HSE06 hybrid DFT predicts that a gold–indium defect pair (AuSi–InSi) in diamond cubic silicon (Fd-3m) (charge -1, spin 1/2, about Cs symmetry, nucleus: Si with 3 Si at 2.32 to 2.36 Å and 1 Au at 2.38 Å, with the most spin, mean of 2 alike) (remark: the isotropic part lacks core polarization) has an A_iso(²⁹Si) of -99.0 MHz and a ²⁹Si anisotropic hyperfine parameter b (with A∥ = a + 2b) of -22.7 MHz.
HSE06 hybrid DFT predicts that a silicon–silicon defect pair (SiC–SiC) in 4H-silicon carbide (P6₃mc) (4H polytype, charge +1, spin 1/2, on the hexagonal site of C and the hexagonal site of C, about Cs symmetry, nucleus: Si with 4 C at 1.85 to 1.90 Å, 3.72 Å from the atom with the most spin, mean of 2 alike) (remark: the isotropic part lacks core polarization) has an A_iso(²⁹Si) of -5.05 MHz and a ²⁹Si anisotropic hyperfine parameter b (with A∥ = a + 2b) of -1.01 MHz.
HSE06 hybrid DFT gives tantalum replacing silicon (TaSi) in zinc-blende SiGe (an ordered alloy, charge 0, spin 1/2, about D2d symmetry, nucleus: Si with 4 Ge at 2.39 to 2.40 Å, 7.87 Å from the atom with the most spin, mean of 8 alike) (remark: the isotropic part lacks core polarization) an A_iso(²⁹Si) of -1.48 MHz and a ²⁹Si anisotropic hyperfine parameter b (with A∥ = a + 2b) of 0.09 MHz.
r²SCAN on HSE06 geometries gives silver replacing silicon (AgSi) in β-silicon nitride (charge 0, spin 3/2, about Cs symmetry, nucleus: Si with 4 N at 1.71 to 1.74 Å, 4.13 Å from the atom with the most spin, mean of 2 alike) (remark: the isotropic part lacks core polarization) an A_iso(²⁹Si) of 5.26 MHz and a ²⁹Si anisotropic hyperfine parameter b (with A∥ = a + 2b) of -0.47 MHz.
PBEsol on HSE06 geometries gives a hafnium–tin defect pair (HfSi–SnSi) in α-quartz silica (charge -1, spin 1/2, about C1 symmetry, nucleus: Si with 4 O at 1.59 to 1.64 Å, 3.03 Å from the atom with the most spin) (remark: a lower, rearranged state exists; the isotropic part lacks core polarization) an A_iso(²⁹Si) of 4.93 MHz and a ²⁹Si anisotropic hyperfine parameter b (with A∥ = a + 2b) of -0.55 MHz.